Computed values

Cr2Tl (I4/mmm)
functional: DFT (PBEsol)
remark: without LO-TO splitting
highest optical phonon frequency at Γ: 334 1/cm

ilmenite-type MnSnO3 (R-3)
functional: rigid-ion Morse (force field)
remark: not the ground state; without LO-TO splitting
highest optical phonon frequency at Γ: 734 1/cm